First-principles data

R-3c Al₂O₃(0001) on top of P-3m1 SnS₂(0001) by r2SCAN+rVV10 with HSE06 band edges -> band offset VBM(Al₂O₃) − VBM(SnS₂) -0.164 eV, band offset CBM(Al₂O₃) − CBM(SnS₂) 5.75 eV